First-principles data

gas-phase dissociation WCl5(OEt)⁺ → WCl4(OEt) + Cl⁺
functional: ωB97M-V//ωB97X-D3(BJ)
remark: not checked against measurements; the ion is at best metastable
energy change on dissociation at 0 K: 5.39 eV

CaIn [I4/mmm], at the r2SCAN equilibrium geometry
functional: r²SCAN + SOC + Boltzmann transport with a constant mean free path
remark: not checked against measurements
transverse ordinary magnetoresistance Δρ/ρ0 (three-axis mean, B × mean free path = 100 T·nm): 1.4 %
transverse ordinary magnetoresistance Δρ/ρ0 (three-axis mean, B × mean free path = 1000 T·nm): 34 %
orbital LMR at B × MFP = 100 T nm (mean of three axes): 0.54 %
orbital LMR at B × MFP = 1000 T nm (mean of three axes): 10 %

CO2/monoclinic ZrO2(-111) adsorption system, bare surface, 0.75 intact molecules per nm²
functional: RPBE-D3//r²SCAN+rVV10
adsorbate binding energy Eb (more negative = stronger binding): -0.51 eV

nickel interstitial in amorphous SiO2, net charge 0, mean of the cells
functional: DD-PBE0 on r²SCAN geometries
remark: not checked against measurements; a learned potential made the glass; an electronic state is unsure
migration barrier over 10 Å from the lowest-energy site: 1.29 eV

bare TiN(100) surface, reaction [C2H6N]* + Ru(dmbd)(CO)3 → [C2H6N]Ru(dmbd)(CO)2* + CO (Ru(dmbd)(CO)3 = tricarbonyl(2,3-dimethylbutadiene)ruthenium) at a full inhibitor layer of bis(dimethylamino)dimethylsilane (bound by SiMe2(NMe2)2 → SiC4H12N* + C2H6N*; 1.1 per nm²), slab cell with a surface area of 1.78 nm²
functional: rev-vdW-DF2//r²SCAN+rVV10
remark: not checked against measurements; from a constrained structure, not a true saddle; its electronic state is in doubt
ETS relative to the separated reactants: 1.31 eV
activation energy Ea referenced to the adsorbed state: 1.83 eV

aqueous ligand exchange [HfF2(H2O)6]²⁺ + F⁻ → [HfF3(H2O)5]⁺ + H2O
functional: ωB97M-V/C-PCM//B3LYP-D4 with no outer waters
remark: the same calculation in ωB97M-V/SMD missed its lab check; a structure keeps a stray imaginary mode
log10 of the complex formation constant at 25 °C: 28.7

amorphous InGaZnO_x (In/Ga/Zn molar ratio 10/1/1), O atom (bonded to 2 In and 1 Ga; 3.04 Å from the defect) at interstitial H (charge +1; as a hydroxyl; nearest metals In at 2.5 Å, In at 2.6 Å, In at 2.8 Å, In at 2.9 Å and In at 2.9 Å)
functional: r²SCAN
remark: such values missed their lab check; a learned potential made the glass; the structure isn't a minimum in HSE06; includes a lasting rearrangement of the glass
¹⁷O QCC (C_Q): 3.69 MHz
electric-field-gradient (EFG) asymmetry η: 0.57

bare AlN(10-10) surface, N atom (bonded to 2 C and Si) of intact adsorbed SiH(NMe2)3, adsorption density 1.08 nm⁻²
functional: PBEsol ΔSCF on r²SCAN+rVV10 geometries
remark: not checked against measurements; at best metastable, as a reacted form is lower
N 1s binding energy shift with respect to N bound to 2 C and one Si in gaseous tris(dimethylamino)silane: 1.30 eV